Simulation summary

Compound; Symmetry; Case; Method; Remark; Result; observed
SrSn6N8; Imm2; -; DFT-PBEsol; -; hole conductivity effective mass (directional harmonic mean) 1.914 mₑ; -
LaNiLi; #189; -1.2% strain applied along the [0001] axis; PET-MAD-S 1.6 (machine-learned potential); -; volume per atom 20.1 Å^3/atom; -
Mg2Sc2AlGaO8; #6; +0.8% strain applied along the [100] axis; DFT (LDA); -; "longest Ga–X distance (X = first-shell neighbor) 1.928 Å; average lateral strain -0.269 %"; -
wurtzite indium monoarsenide; #186; -; MACE-MPA-0 (machine-learned potential); -; "G_Hill 22.25 GPa; Young's modulus E in the Hill approximation 58.50 GPa; stiffness matrix element C11 82.61 GPa; stiffness matrix element C12 43.92 GPa; stiffness matrix element C13 29.14 GPa; stiffness matrix element C33 104.4 GPa"; InAs (F-43m): shear modulus 28 GPa, Young's modulus 74 GPa
Ba2TiRuO6; P4/mmm; +1.5% biaxial strain in the (100) plane, other dimensions held; rSCAN; doubtful; maximum site-projected spin moment 0.056 μ_B; -
ZrTi7Si8; Amm2; -0.8% biaxial strain in the (100) plane; DFT-PBE; -; calculated energy gap 0.00 eV; -
K6CSe; P-6m2; -; AM05; -; formation enthalpy 0.23 eV atom⁻¹; -
CdHgSSe; #160; -; DFT-PBEsol; -; "unit cell dimension a 4.236 Å; c-axis lattice parameter 20.71 Å; ρ 6.565 g cm⁻³; mean distance to the closest neighbouring atom 2.560 Å"; -
Al2PAs; #115; +5.4% [100]/[001] shear strain; DFT (LDA); -; frequency of the lowest Γ-point optical mode (negative values denote imaginary frequencies) 118.7 cm^-1; -
GST-124; -; atomically thin sheet, in-plane uniaxial ε = +0.5%, ⊥ shortest lattice translation; DFT-PBEsol; doubtful; ionization potential 4.53 eV; -
BaCdSbF; #129; -; DFT-PBEsol; -; formation enthalpy -1.81 eV atom⁻¹; -
Ge2SbAlSe5; P3m1; -; vdW-DF-C09; -; calculated energy gap 0.32 eV; -